Simulation summary

We ran HSE06+D3(BJ) on AuRhF₄ (Cmmm) and found that its calculated Eg is 1.8 eV.